Computed values

When the reaction O-[C3H9Si]* + MoCl5 → O-MoCl4* + [C3H9Si]Cl at a full inhibitor layer of (dimethylamino)trimethylsilane (bound by SiMe3(NMe2) + H* → SiC3H9* + C2H7N; 2.8 per nm²) on Cu2O(100) with 5.6 bridging OH per 100 Å² (model for the native oxide on copper) (1.43 nm² cell) is calculated with rev-vdW-DF2//r²SCAN+rVV10 (remark: not checked against measurements; an unconfirmed saddle), the transition-state energy (relative to the separated reactants) is 2.25 eV.
When the gas-phase dissociation EtCp → C7H8 (SMILES CCC1=CC=C[C]1) + H (parent molecule: ethylcyclopentadienyl radical) is calculated with PBE0-D3(BJ)//ωB97X-D3(BJ) (remark: not checked against measurements), the bond dissociation energy at 0 K is 4.75 eV.
When gaseous Bi(OH)2 (name: dihydroxobismuth) is calculated with r²SCAN-D4//ωB97X-D3(BJ) (remark: not checked against measurements), the vertical ionization energy is 7.87 eV, the adiabatic ionization energy is 7.51 eV, the vertical electron affinity is 0.94 eV, the adiabatic electron affinity is 1.24 eV and the anion vertical detachment energy is 1.36 eV.
When the Σ35 (513)[11-2] symmetric tilt grain boundary in bcc Mo is calculated with PBEsol + Landauer transport (remark: the same calculation in r2SCAN missed its lab check), the specific resistance is 0.841 fΩ m², the mean electron reflection probability is 51.1 % and the Landauer conductance per area is 0.6068 ×10¹⁵ S/m².